With RPBE//r2SCAN+rVV10, we obtain for the reaction RuCpEt(CO)2 → RuC7H5O2* + C2H5* (RuCpEt(CO)2 = dicarbonyl(cyclopentadienyl)(ethyl)ruthenium) on disordered RuO₂ on Ru(0001) with an OH density of 3.8 nm⁻² (ruthenium native-oxide model) (cell footprint 1.57 nm²) (remark: r2SCAN+rVV10 missed its lab check on barriers; its electronic state is in doubt; one patch of a glass that a learned potential made) an activation barrier from the adsorbed state of 0.99 eV and a transition-state level, with the zero of energy at the separated reactants of 1.48 eV. With HSE06-D3(BJ)//r2SCAN+rVV10, we obtain for the reaction Ru(cymene)(chd·H)* + H2 → RuH(cymene)(chd·H)* + H* (with that H on an atom that held the fragment) on amorphous HfO₂ at an OH density of 6.7 per nm² on which Ru(cymene)(chd) has bound as O-Ru(cymene)(chd·H)* by taking H from a surface O-H* (cell footprint 1.19 nm²) (remark: not checked against measurements; a lower path may exist; one patch of a glass that a learned potential made) an activation barrier from the adsorbed state of 1.69 eV and a transition-state level, with the zero of energy at the separated reactants of 1.54 eV. With r2SCAN+rVV10, we obtain for the reaction C8H11O2Si* + H* → C6H6 + C2H6O2Si* at a full inhibitor layer of trimethoxy(phenyl)silane (bound by SiPh(OMe)3 + H* → SiC8H11O2* + CH4O; 1.8 per nm²) on a-Al₂O₃ with a surface OH coverage of 7.2 per nm² (cell footprint 1.11 nm²) (remark: this method missed its lab check on layers' densities and losses; one patch of a glass that a learned potential made; the slab has a lower form) an energy barrier to reaction of 1.45 eV and an energy change of reaction, with the gaseous product released from the surface of 1.32 eV. Calculations on the reaction Ru(cymene)(chd·H)* + H2 → RuH(cymene)(chd·H)* + H* (with that H on an atom that held the fragment, and then RuC16H24 leaves to the gas) on amorphous TiO₂ at an OH density of 4.1 per nm² on which Ru(cymene)(chd) has bound as O-Ru(cymene)(chd·H)* by taking H from a surface O-H* (cell footprint 1.46 nm²) with optB88-vdW//r2SCAN+rVV10 (remark: not checked against measurements; a lower path may exist; one patch of a glass that a learned potential made) yield an activation barrier from the adsorbed state of 1.16 eV and a transition-state level, with the zero of energy at the separated reactants of 1.05 eV. Calculations on the reaction RuO4 → RuO3* + O* on tungsten (110) surface with an ordered (2×1) oxygen adlayer in three-fold hollows at half-monolayer coverage (cell footprint 1.13 nm²) with RPBE//r2SCAN+rVV10 (remark: r2SCAN+rVV10 missed its lab check on barriers; a bond of the adsorbed molecule is much longer than in the gas; a higher saddle may lie on the way; a lower path may exist; includes a rearrangement of the surface; other bonds change too) yield an activation barrier from the adsorbed state of 0.22 eV. With optB88-vdW//r2SCAN+rVV10, we obtain for the reaction MoF6 → MoF4* + F* + F* at a full inhibitor layer of acetylacetone (enol) (bound by Hacac → C5H7O2* + ½ H2; 3.3 per nm²) on clean Mo(110) surface (cell footprint 1.54 nm²) (remark: not checked against measurements; the adsorbed precursor is ionized, so this holds only at about one per cell; the inhibitors move aside, over an unknown barrier) an activation barrier from the adsorbed state of 0.92 eV. Calculations on the reaction O-H* + Ru(EtCp)2 → O-Ru(EtCp)* + EtCpH (Ru(EtCp)2 = bis(ethylcyclopentadienyl)ruthenium) at a full inhibitor layer of bis(dimethylamino)dimethylsilane (bound by SiMe2(NMe2)2 + H* → SiC4H12N* + C2H7N; 2.0 per nm²), less one molecule per cell, on amorphous MoO3 with 4.1 OH per nm² (a model of molybdenum's native oxide) (1.46 nm² cell) with rev-vdW-DF2//r2SCAN+rVV10 (remark: not checked against measurements; from a constrained structure, not a true saddle; one patch of a glass that a learned potential made; the adsorbed precursor is ionized, so this holds only at about one per cell) yield an activation barrier from the adsorbed state of 1.80 eV. Calculations on the reaction Ru(cymene)(chd) → C16H21Ru* + H* (by C-H scission, and then H2O leaves to the gas, taking the surface's OH with it; Ru(cymene)(chd) = (1,3-cyclohexadiene)(p-cymene)ruthenium) on Cu2O(100) with 5.6 bridging OH per nm² (a model of copper's native oxide) (1.43 nm² cell) with rev-vdW-DF2//r2SCAN+rVV10 (remark: r2SCAN+rVV10 missed its lab check on barriers; a lower path may exist; crowded by its periodic images) yield an activation barrier from the adsorbed state of 1.53 eV. With r2SCAN+rVV10, we obtain for the reaction [C4H6O2]H* + RuO4 → [C4H6O2]ORuO2(OH)* at a full inhibitor layer of butanoic acid (bound by nPrCOOH → C4H7O2* + ½ H2; 5.6 per nm²) on pristine (100) surface of TiN (cell footprint 1.78 nm²) (remark: not checked against measurements; an unconfirmed saddle; the adsorbed precursor is ionized, so this holds only at about one per cell) an activation barrier from the adsorbed state of 1.38 eV. Calculations on the reaction HfCp2Cl2 → Hf(C5H5)2Cl* + Cl* (HfCp2Cl2 = dichlorobis(cyclopentadienyl)hafnium) on uncovered cubic TaN(100) in a distorted form (cell footprint 1.54 nm²) with r2SCAN+rVV10 (remark: this method missed its lab check on barriers; a structure isn't fully relaxed; its electronic state is in doubt; the ideal slab's distortion is peculiar to this cell) yield an activation barrier from the adsorbed state of 0.34 eV. Calculations on the reaction SiCl4 → SiCl3* + Cl* (opening one of the surface's Si-Ge bonds) on Si₀.₅Ge₀.₅(100)(2×1) at 1 ML Cl coverage (one Cl on each dimer atom) (cell footprint 1.22 nm²) with r2SCAN+rVV10 (remark: this method missed its lab check on barriers; one random arrangement of the alloy) yield an activation barrier from the adsorbed state of 3.14 eV and a transition-state level, with the zero of energy at the separated reactants of 2.86 eV. With ωB97M-V//r2SCAN+rVV10, we obtain for the reaction MoOCl4 → MoOCl4* (with its Mo=O added across a bond of the surface's Si, which opens) on α-cristobalite SiO2(101) with 4.9 Cl per nm² (1.63 nm² cell) (remark: r2SCAN+rVV10 missed its lab check on barriers) an activation barrier from the adsorbed state of 2.57 eV and a transition-state level, with the zero of energy at the separated reactants of 2.02 eV. With optB88-vdW//r2SCAN+rVV10, we obtain for the reaction N-H* + MoCl5 → N-MoCl4* + HCl at a full inhibitor layer of butyltrihydroxysilane (bound by Si(nBu)(OH)3 + NH2* → SiC4H11O3* + NH3; 3.4 per nm²) on non-crystalline Si₃N₄ with 4.3 surface NH₂ and 4.3 surface NH per square nanometer (cell footprint 1.16 nm²) (remark: not checked against measurements; a higher saddle may lie on the way; from a constrained structure, not a true saddle; its edge-sharing tetrahedra may be unusually reactive; its electronic state is in doubt; one patch of a glass that a learned potential made; the slab has a lower form) an activation barrier from the adsorbed state of 3.07 eV. With rev-vdW-DF2//r2SCAN+rVV10, we obtain for the reaction MoO2Cl2 → MoOCl2* + O* on bare Rh(111) (0.99 nm² cell) (remark: r2SCAN+rVV10 missed its lab check on barriers; its electronic state is in doubt; r2SCAN+rVV10's magnetism here may be an artefact) an activation barrier from the adsorbed state of 0.73 eV and a transition-state level, with the zero of energy at the separated reactants of -1.08 eV. Calculations on the reaction Mo(CO)6 → Mo(CO)5* + CO* on Co(0001), with a full layer of H in fcc hollows (0.84 nm² cell) with RPBE//r2SCAN+rVV10 (remark: r2SCAN+rVV10 missed its lab check on barriers) yield an activation barrier from the adsorbed state of 1.81 eV and a transition-state level, with the zero of energy at the separated reactants of 2.06 eV. With r2SCAN+rVV10, we obtain for the reaction Co(CO)3(NO) → Co(CO)3* + NO* on clean Ru(0001) surface (cell footprint 1.01 nm²) (remark: this method missed its lab check on barriers; the saddle may be that of another motion) an activation barrier from the adsorbed state of 0.43 eV and a transition-state level, with the zero of energy at the separated reactants of -3.73 eV. With HSE06-D3(BJ)//r2SCAN+rVV10, we obtain for the reaction Si-H* + Mo(PhEt)2 → Si-Mo(PhEt)(PhEt·H)* (Mo(PhEt)2 = bis(ethylbenzene)molybdenum) on H/4H-SiC(0001) (one H on every first-layer Si) (cell footprint 0.98 nm²) (remark: r2SCAN+rVV10 missed its lab check on barriers; a higher saddle may lie on the way; a lower path may exist; crowded by its periodic images; on the hexagonally stacked one of this polytype's two terraces; other bonds change too) an activation barrier from the adsorbed state of 3.00 eV. With ωB97M-V//r2SCAN+rVV10, we obtain for the reaction C2H5O* + H2 → EtOH + H* at a full inhibitor layer of ethanol (bound by EtOH + OH* → C2H5O* + H2O; 3.4 per nm²) on amorphous WO3 with 4.1 OH per nm² (a model of tungsten's native oxide) (1.46 nm² cell) (remark: r2SCAN+rVV10 missed its lab check on layers' densities and losses; one patch of a glass that a learned potential made) an activation barrier from the adsorbed state of 2.14 eV, a transition-state level, with the zero of energy at the separated reactants of 2.03 eV, a reaction energy with the products still adsorbed, referenced to the separated reactants of 0.90 eV, a net reaction energy with reactants and products at infinite separation of 0.95 eV and an energy cost of desorbing the volatile by-product of 0.04 eV. Calculations on the reaction O-H* + Ru(cymene)(chd) → O-Ru(chd)(cymene·H)* (Ru(cymene)(chd) = (1,3-cyclohexadiene)(p-cymene)ruthenium) on wurtzite CoO(0001) with 5.7 bridging OH per nm² (a model of native cobalt oxide) (cell footprint 1.40 nm²) with r2SCAN+rVV10 (remark: this method missed its lab check on barriers; a lower path may exist) yield an activation barrier from the adsorbed state of 1.77 eV and a transition-state level, with the zero of energy at the separated reactants of 0.51 eV. With rev-vdW-DF2//r2SCAN+rVV10, we obtain for the reaction O-H* + HfCp(NMe2)3 → O-Hf(NMe2)3* + CpH (HfCp(NMe2)3 = (cyclopentadienyl)tris(dimethylamido)hafnium) on a-InGaZnO₄ with a surface OH coverage of 6.9 per nm² (cell footprint 1.16 nm²) (remark: r2SCAN+rVV10 missed its lab check on barriers; a higher saddle may lie on the way; crowded by its periodic images; one patch of a glass that a learned potential made; the slab has a lower form) an activation barrier from the adsorbed state of 0.84 eV and a transition-state level, with the zero of energy at the separated reactants of -1.30 eV. Calculations on the reaction Si-H* + HfCl4 → Si-HfCl3* + HCl on H-terminated Si(110) (one H per top-layer Si atom) (cell footprint 1.25 nm²) with optB88-vdW//r2SCAN+rVV10 (remark: r2SCAN+rVV10 missed its lab check on barriers) yield an activation barrier from the adsorbed state of 2.13 eV and a transition-state level, with the zero of energy at the separated reactants of 1.63 eV. With optB88-vdW//r2SCAN+rVV10, we obtain for the reaction Ru(EtCp)(NC4H4) → C11H12NRu* + H* (by C-H scission; Ru(EtCp)(NC4H4) = (ethylcyclopentadienyl)(pyrrolyl)ruthenium) on clean Pt(111) surface (cell footprint 1.07 nm²) (remark: r2SCAN+rVV10 missed its lab check on barriers; a lower, reacted state exists; its electronic state is in doubt) an activation barrier from the adsorbed state of 0.38 eV. Calculations on the reaction Hf(NEtMe)4 → Hf(NEtMe)3* + NEtMe* (with further changes of bonds; Hf(NEtMe)4 = tetrakis(ethylmethylamido)hafnium) on OH-terminated wurtzite ZnO(0001) with a bridging hydroxyl density of 5.6 nm⁻² (cell footprint 1.08 nm²) with rev-vdW-DF2//r2SCAN+rVV10 (remark: r2SCAN+rVV10 missed its lab check on barriers; crowded by its periodic images; includes a rearrangement of the surface; the polar slab has an unscreened field) yield an activation barrier from the adsorbed state of 0.61 eV. With ωB97M-V//r2SCAN+rVV10, we obtain for the reaction Mo(CO)2(NO)* + H2 → Mo(CO)(NO)(H2)* + CO (with further changes of bonds, with the co-reactant's H-H bond parted) on hydroxylated monoclinic ZrO2(-111), with 4.5 bridging OH per nm², carrying the product of O-H* + Mo(MeCp)(CO)2(NO) → O-Mo(CO)2(NO)* + MeCpH (1.33 nm² cell) (remark: not checked against measurements; the reference surface relaxed to a lower form) an activation barrier from the adsorbed state of 0.74 eV, a transition-state level, with the zero of energy at the separated reactants of 0.66 eV and a reaction energy with the products still adsorbed, referenced to the separated reactants of 0.58 eV.